Calculated properties

r²SCAN run on monoclinic wolframite-type cupric tungstate finished: cohesive energy with SOC = 5.58 eV atom⁻¹
r²SCAN run on Ti2InN MAX phase(10-10), half a layer of N termination above Ti2In finished: outward relaxation of surface N atoms relative to the slab center = -0.23 Å